Computed values

MoO2(CH3)I* → MoO2I* + CH3* on Mo(110) by rev-vdW-DF2 (remark: the barrier may be too low, as DFT didn't follow the whole path) => Mo–C distance in the transition state, breaking bond 2.99 angstrom, magnitude of the TS imaginary frequency with the slab atoms held fixed 147 1/cm, transition-state net Bader charge of the adsorbate -2.31 e, ZPE correction to E_a,fwd -0.05 eV